Calculated properties

Crystal, Symmetry, System, Theory, Remark, Result
AgBa2O6I, No. 148, "selenium replacing iodine, 1 out of 4", PBEsol, -, substitution energy 0.2 eV
C49 HfGe2(100), -, t_film = 7.6 Å, PBEsol, -, vacuum work function 4.6 eV
CoTiSi, No. 189, "gold replacing silicon (next to 6 Co and 3 Ti), Au doping level: 16.7%", LAK, "doubtful: the average over energy may be far from the value at the Fermi level itself, and can even change the other way", density of states within about 0.4 eV of the Fermi energy 0.650 states/eV per atom
TiVGe, P4/nmm, -, MACE-MPA-0 (machine-learned potential), -, compression modulus 160 GPa
RuMnScSi2(100), No. 119, t_film = 7.7 Å, PBEsol, -, vacuum work function 4.5 eV
CdAt2, No. 164, "two-dimensional (2D) nanosheet, 3 monolayers", HSE06+D3, -, cleavage energy 0.2 J m-2
Ag2Au, No. 70, "zinc replacing silver (next to 8 Ag and 4 Au), 1 out of 16", HSE06, -, density of states within about 0.4 eV of the Fermi energy 0.242 states/eV per atom
WSc6Sb2, No. 157, "neutral scandium vacancy (11-fold site), supercell size: 27 atoms", HSE06, -, calculated energy separation between the highest filled and lowest empty states 0.000 eV
Sc5Si3, No. 193, "antimony replacing scandium (15-fold site), 1 out of 20", HSE03, -, density of states within about 0.4 eV of the Fermi energy 0.497 states/eV per atom
Ti4AlC2S, P-6m2, "(11-20) surface, 7.8 Å film", HSE06, -, density of states within about 0.2 eV of the Fermi energy 0.352 states/eV per atom
IrPbCsH6, No. 156, "neutral lead vacancy, relative to the pure elements, supercell of 72 atoms", LDA, doubtful: it includes the strain energy of another functional's geometry, formation enthalpy 1.9 eV
Ba3ScSn2O9, P-3m1, "Ti substituting for Sn, 1 in 6", r²SCAN, -, "cell length a 5.848 angstrom; c 7.168 angstrom; doped-site bond distance d_avg, averaged over the 6 nearest neighbours 1.989 angstrom; relative variation of the volume per atom -1.044 %"
IrLaSbO6, No. 149, -, PBEsol, -, cell volume per atom 14 Å³/atom
Al3Sc5N8, No. 99, "neutral scandium vacancy (site 1 of 4), relative to the pure elements, supercell of 32 atoms", PBEsol, doubtful, formation enthalpy 9.3 eV
awaruite (FeNi3), -, "calcium replacing iron, 1 out of 8", AM05, -, density of states within about 0.4 eV of the Fermi energy 0.846 states/eV per atom; degree of spin polarisation around EF -51.92 %; total spin magnetic moment of the cell 33.52 Bohr magnetons; maximum atom-resolved spin moment 2.827 Bohr magnetons
Tl2AlF5, Cmcm, "Zn substituting for Tl, 1 in 8", PBEsol, -, total spin magnetic moment of the cell 1 Bohr magnetons; maximum atom-resolved spin moment 0.227 Bohr magnetons
La3Te2S, P-3m1, "Br substituting for Te, 1 in 8", r2SCAN+SOC, -, density of states within about 0.4 eV of the Fermi energy 0.645 states/eV per atom
cubic double perovskite NbAlSr2O6, -, "chromium replacing niobium, 1 out of 4", LC-ωPBE, "doubtful: the run may have ended in a false, metastable or unconverged electronic or spin state", calculated widest gap in the density of states around EF 2.670 eV; calculated energy separation between the highest filled and lowest empty states 0.000 eV
Sr2RhPd3In4, C222, "Cd substituting for In (site 2 of 3), 1 in 12", mBEEF, doubtful: it includes the strain energy of another functional's geometry, substitution energy 0.5 eV
hcp Ag, P63/mmc, "Pb substituting for Ag, 1 in 36", PBEsol, doubtful, substitution energy 0.1 eV
TiSn4Se10, C2/m, "sheet, 1 layer", r²SCAN, -, calculated minimum vertical band gap 0.847 eV
HfSc2Pt2Ag3, Amm2, -, MACE-MPA-0 (machine-learned potential), -, polycrystalline shear wave velocity 1.845 km s⁻¹; Debye temperature ΘD from the average sound velocity 228.9 K
CoRh4(110), No. 87, t_film = 12.5 Å, EV93, -, calculated VBM–CBM gap 0.0 eV
ScAg5, Amm2, -, PBEsol, -, calculated VBM–CBM gap 0.0 eV
MoW2Nb2(110), No. 42, t_film = 6.5 Å, HSE06, -, density of states within about 0.2 eV of the Fermi energy 0.742 states/eV per atom
Zr2HfC3(10-10), No. 164, t_film = 8.5 Å, r²SCAN, -, vacuum work function 3.6 eV
InGa7PSb7, Cm, "neutral Sb interstitial, 32-atom cell, from the pure elements", r²SCAN, doubtful, formation enthalpy 3.3 eV
Y2Si2O7, P21/m, "Sn substituting for Y, 1 in 8", optB88-vdW, -, calculated widest gap in the density of states around EF 2.962 eV; calculated energy separation between the highest filled and lowest empty states 0.148 eV
rock salt SrS(001), No. 225, t_film = 17.9 Å, AM05, -, VBM depth below vacuum 4.2 eV
Zn2Au5Mn, No. 55, "neutral manganese vacancy, relative to the pure elements, supercell of 32 atoms", r²SCAN, -, formation enthalpy 0.8 eV
Hg4Po3Te, No. 221, -, OFR2, -, calculated VBM–CBM gap 0.0 eV
Al2CuIr, No. 67, "antimony replacing iridium, 1 out of 8", r²SCAN, -, density of states within about 0.4 eV of the Fermi energy 0.276 states/eV per atom